Zr4SiAs (#124) by r²SCAN => E_form -0.93 eV atom⁻¹
tetragonal VPbO3, neutral v_V center by r2SCAN+U => vacancy-induced change in total magnetic moment 3 μB
GaHf3C2 (#194) by r²SCAN => modulus of rigidity (G) 131 GPa, E 312 GPa
Zn3Au9Ca2 (#15), neutral V_Zn center by r²SCAN => vacancy-induced change in total magnetic moment 0.00 μB
KCaP (P4/nmm) by r²SCAN => magnetic moment per atom 0.00 Bohr magnetons per atom
NiSc2Si (#38) by r2SCAN+rVV10 => modulus of rigidity (G) 53 GPa, E 135 GPa
HfSr2O4 (#138) by DD-r2SCANH with spin-orbit coupling => theoretical electronic band gap 6.69 eV
ordered Ga0.5Al0.5N (#33) by r²SCAN => mean atomic volume 10.9 Å3/atom